Computed values

α-GaN, hydrogen interstitial (H(i)), net spin 1 μB at charge 0 and 0 μB at charge -1; HISS (remark: one charge is never the lowest (negative U); this method missed its lab check); transition level above valence band (0/-1) 2.40 eV; transition level below conduction band (0/-1) 1.66 eV
amorphous Ga2O3 with one added Mo atom, mean over cells' lowest sites; HSE06 on r²SCAN geometries (remark: not checked against measurements; a learned potential made the glass); transition level above valence band (+5/+4) 1.35 eV
tausonite (SrTiO3), sodium interstitial (Na(i)); r²SCAN with HSE06 band edges + a hydrogenic model with r²SCAN's band mass (remark: a lower state may be missing; the host's gap is unsure); transition level above valence band (+1/0) 3.33 eV; transition level below conduction band (+1/0) 0.00 eV
baddeleyite-type HfO2, oxygen-site vacancy next to a zirconium substitutional on hafnium (VO–ZrHf), on the O site with 3 Hf neighbours at a mean 2.08 Å, net spin 1 μB at charge +1 and 0 μB at charge 0, in a metastable form at charge 0; DFT-HSE06; transition level above valence band (+1/0) 4.11 eV; transition level below conduction band (+1/0) 1.61 eV
rutile TiO2, silver substitutional on titanium (AgTi), net spin 1 μB at charge -2 and 0 μB at charge -3; DFT-HSE06 (remark: depends on the cell's size); transition level above valence band (-2/-3) 1.81 eV; transition level below conduction band (-2/-3) 1.61 eV
beta-Si3N4 [No. 176], selenium substitutional on nitrogen (SeN), on the N site with 3 Si neighbours at a mean 1.73 Å, net spin 1 μB at charge 0 and 0 μB at charge -1; DD-r²SCAN (remark: one charge is never the lowest (negative U)); transition level above valence band (0/-1) 4.32 eV; transition level below conduction band (0/-1) 2.63 eV
Cu adatom defect in free-standing monolayer WS2 (2H phase); r²SCAN+rVV10 with spin–orbit coupling (remark: such values missed their lab check); transition level above valence band (+1/0) 0.99 eV; transition level below conduction band (+1/0) 0.72 eV; transition level relative to the vacuum level (+1/0) -4.74 eV; transition level above valence band (0/-1) 2.08 eV; transition level below conduction band (0/-1) -0.37 eV; transition level relative to the vacuum level (0/-1) -3.64 eV
P adatom on free-standing monolayer phosphorene; DFT-HSE06 (remark: such values missed their lab check); transition level above valence band (+1/0) 0.61 eV; transition level below conduction band (+1/0) 0.99 eV; transition level relative to the vacuum level (+1/0) -4.85 eV; transition level above valence band (0/-1) 1.19 eV; transition level below conduction band (0/-1) 0.41 eV; transition level relative to the vacuum level (0/-1) -4.27 eV
ordered In0.75Al0.25As [No. 215], phosphorus interstitial (P(i)), an ordered alloy; G₀W₀@r²SCAN + r²SCAN+rVV10 relaxation energies (remark: a lower state may be missing; spin-orbit coupling matters here, and is left out; not converged with the cell's size; not checked against measurements); transition level above valence band (+1/0) 0.87 eV
free-standing ML β-ZrNCl containing one N_Zr point defect; DFT-HSE06 (remark: such values missed their lab check); transition level above valence band (-1/-2) 3.03 eV; transition level below conduction band (-1/-2) -0.14 eV; transition level relative to the vacuum level (-1/-2) -4.40 eV; transition level above valence band (+1/-1) 1.62 eV; transition level below conduction band (+1/-1) 1.27 eV; transition level relative to the vacuum level (+1/-1) -5.81 eV
alpha-TeO2, zinc interstitial (Zn(i)); G₀W₀@r²SCAN + r²SCAN relaxation energies (remark: a lower state may be missing; the host's gap may be too narrow; the carriers probably lie mostly on the host's atoms; not converged with the cell's size; not checked against measurements); transition level above valence band (+2/0) 2.72 eV
cubic Y2O3 [Ia-3], P on Y's site, on the 24d site with 6 O neighbours at a mean 2.28 Å; DD-RSH-CAM (remark: the host's gap may be too wide); transition level above valence band (+2/0) 4.99 eV; transition level below conduction band (+2/0) 2.09 eV
amorphous La2O3 with one added Mo atom, mean over cells' lowest sites; DFT-r2SCAN (remark: not checked against measurements; a learned potential made the glass; charge or spin leaves the guest in some cells); transition level above valence band (+3/+1) 2.88 eV
2H-WSe2 [P63/mmc], Al on W's site; G₀W₀@r²SCAN + r²SCAN+rVV10 relaxation energies (remark: a charge may not be stable; a doubtful quasiparticle; not converged with the cell's size; not checked against measurements); transition level above valence band (-2/-3) 1.63 eV
oxygen interstitial (O_i) in a-InGaZnO4 quenched at a rate of 270 K/ps, at a site where it rests at charge 0 as a peroxide ion, with O bonded to Ga at 2.10 Å, In at 2.19 Å, Ga at 2.28 Å, and O bonded to In at 2.22 Å, In at 2.24 Å; DFT-HSE06 (remark: a learned potential made the glass; not checked against measurements, and a related check on crystals missed; one site in one model; includes a lasting rearrangement of the glass); transition level above valence band (0/-2) 1.44 eV
N on O's site in amorphous In-Ga-Zn oxide (In:Ga:Zn = 3:1:2), at an O site originally bonded to Ga at 1.88 Å, Zn at 2.01 Å, In at 2.10 Å, In at 2.16 Å; DFT-r2SCAN (remark: a learned potential made the glass; not checked against measurements, and a related check on crystals missed; one site in one model; may include the glass's own relaxation); transition level above valence band (+1/-1) 0.69 eV
ordered Ga0.125Al0.875N [No. 8], molybdenum interstitial (Mo(i)), an ordered alloy; DD-RSH-CAM (remark: a lower state may be missing; less sure for a partly filled d or f shell; a charge may not be stable; this method missed its lab check); transition level above valence band (0/-2) 5.79 eV; transition level below conduction band (0/-2) 0.20 eV
B4C [Cm], interstitial P; G₀W₀@r²SCAN + r²SCAN relaxation energies (remark: a lower state may be missing; an unsure finite-size correction; the host's gap may be too narrow; not converged with the cell's size; not checked against measurements); transition level above valence band (+3/+2) 0.49 eV
baddeleyite (ZrO2), nitrogen substitutional on oxygen (NO), on the 4e site with 3 Zr + 1 O neighbours at a mean 2.21 Å; G₀W₀@r²SCAN + r²SCAN relaxation energies (remark: an unsure finite-size correction; the carriers may be the host's own; a charge may not be stable; the host's gap may be too narrow; not converged with the cell's size; not checked against measurements); transition level above valence band (+5/+4) 0.36 eV
O on B's site beside Cl on N's site in free-standing monolayer h-BN; r²SCAN+rVV10 (remark: the same atoms are lower as another defect; such values missed their lab check); transition level above valence band (+1/0) 0.74 eV; transition level relative to the vacuum level (+1/0) -5.30 eV; transition level above valence band (0/-1) 2.80 eV; transition level relative to the vacuum level (0/-1) -3.24 eV
ferroelectric LiTaO3 [R3c], C on O's site; r²SCAN with HSE06 band edges (remark: the host's gap is unsure); transition level above valence band (+4/-2) 3.40 eV; transition level below conduction band (+4/-2) 2.04 eV
trigonal LiNbO3, ruthenium substitutional on lithium (RuLi); DD-RSH-CAM (remark: less sure for a partly filled d or f shell; a charge may not be stable); transition level above valence band (+5/+4) 1.21 eV; transition level below conduction band (+5/+4) 5.08 eV
corundum (Al2O3), sodium substitutional on aluminum (NaAl), in its lowest form at each charge; HSEsol (remark: not checked against measurements); transition level above valence band (0/-1) 1.14 eV; pressure coefficient of the transition level's height above the valence band (0/-1) -1 meV/GPa; pressure coefficient of the transition level's depth below the conduction band (0/-1) 51 meV/GPa
wurtzite AlN, palladium interstitial (Pd(i)); G₀W₀@r²SCAN + r²SCAN relaxation energies (remark: a lower state may be missing; less sure for a partly filled d or f shell; the host's gap may be too narrow; not converged with the cell's size; not checked against measurements); transition level above valence band (+1/0) 2.08 eV